## Mg3Zr3Sc (space group Cmcm)
PET-MAD-S 1.6 (machine-learned potential) results
shear modulus (VRH average): 17.36 GPa
modulus of elasticity (Hill average): 46.80 GPa
highest Γ-point phonon frequency of the simulation cell: 240.9 1/cm
ν (Hill average): 0.348
polycrystalline longitudinal sound velocity: 4.315 km s⁻¹
transverse wave speed cT in a polycrystalline solid: 2.085 km s⁻¹

## Fe5Co4Ge (space group C2/m)
PET-OMat-S (machine-learned potential) results
shear modulus (VRH average): 86.91 GPa
modulus of elasticity (Hill average): 224.2 GPa
ν (Hill average): 0.290
polycrystalline longitudinal sound velocity: 5.915 km s⁻¹
transverse wave speed cT in a polycrystalline solid: 3.218 km s⁻¹
Debye temperature from elastic constants: 471.8 K